Calculated properties

r2SCAN-D4//ωB97X-D3(BJ) gives the Br⁻ + SiO⁺ ion-pair channel of gas-phase SiOBr under electron impact (remark: not checked against measurements) a thermodynamic energy threshold E_thr at 0 K of 9.62 eV.
B3LYP-D4/C-PCM gives the fourth transition state in the aqueous cleavage of the Si-N bond of Si(NH2)2(OH)-NHSiH3 (a cluster model of silicon nitride) by HF2⁻ (3 further explicit waters, etchant at 1 mol/L, associative path; at this point: Si-N breaks) an internuclear distance of the scissile Si–N bond to the leaving group of 2.407 Å and an absolute value of the imaginary frequency of 142 cm⁻¹.
RPBE on rescaled r2SCAN geometries predicts that a suspended (110)-oriented film, 0.64 nm in thickness, of Ir-Al compound IrAl in Pm-3m (3 atomic layers thick, top surface covered by an ordered nitrogen overlayer at 7.9 atoms nm⁻²) has a DOS at EF per conductor atom of 0.749 states/(eV atom).
LC-ωPBE-D3(BJ)/SMD//B3LYP-D4 predicts that aqueous hydrolysis of the Si–O bond in the Ti silicate model cluster Si(OH)3-OTi(OH)3 with the assistance of H3PO4 (extra explicit waters: 3, etchant: 1 M, mechanism: associative) (remark: this method missed its lab check; includes the metal's uptake of water; the metal may hold too few waters; forms with a further bridge, which can be much lower, were left out) has a Gibbs free energy of association of the separated reactants into the reactant complex at 25 °C of 7.6 kJ mol⁻¹, a G(first intermediate, adduct) − G(separated reactants) at 25 °C of 55.7 kJ mol⁻¹, a Gibbs free energy of the second transition state (H transfer) relative to the separated reactants at 25 °C of 82.3 kJ mol⁻¹, a Gibbs free energy change from the separated reactants to the second intermediate, an adduct, at 25 °C of 78.3 kJ mol⁻¹, a free energy of the third transition state (Si-O bond breaking with hydrogen transfer) with respect to the isolated reactants at 25 °C of 79.9 kJ mol⁻¹ and a G(product complex) − G(separated reactants) at 25 °C of 28.4 kJ mol⁻¹.
r2SCAN-D4//ωB97X-D3(BJ) gives gaseous MnI(CO)4⁺ (sextet, cation of: tetracarbonyliodomanganese) (remark: a ground state's spin is unsure) an electronic energy of the quartet relative to the sextet of -0.66 eV.
r2SCAN+rVV10 predicts that a surface Si atom (bonded to 4 N, and to F of the adsorbate; 1.7 Å below the adsorbate-free surface's top heavy atom) beside intact adsorbed WF6 on amorphous Si3N4 with NH2 and NH surface densities of 4.3 and 4.3 nm⁻², respectively (surface concentration Γ = 0.86 nm⁻²) (remark: one small patch, and a learned potential made the glass; the surface is metastable, as it has a lower form; partly dissociated, with a bond stretched by over 18%) has a distance from Si to its nearest bonded N neighbour of 1.73 Å, a maximum bond distance r_max(Si–N) of 1.86 Å and a Si(surface)-F(adsorbate) bond distance of 1.81 Å.
DFT (r2SCAN) predicts that diffusion of the Al interstitial or interstitialcy along the Σ5 (210)[001] symmetric tilt grain boundary in diamond-cubic Si (charge state +1) (remark: not checked against measurements; no finite-size charge correction) has a diffusion barrier along [001] of 0.60 eV and a diffusion barrier along [1-20] of 1.44 eV.
r2SCAN+rVV10 predicts that a short-circuited Al(111)/wurtzite GaN(0001)/Al(111) capacitor (8 cation planes thick, fcc Al strained to fit the film, single domain, at the interface that the polarization points toward) (remark: not checked against measurements; an electrode reconstructed; an interface reacted) has a distance between the film's outermost cation plane and the first electrode plane of 2.53 Å, a first-layer buckling of the electrode of 0.04 Å, an areal Bader charge density of the nearer half of the electrode of 1.62 e/nm², a mean Bader charge on the outermost nitrogen atoms of the film of -1.58 e and a maximum protrusion of film nitrogen beyond the film's outermost cations of -0.65 Å.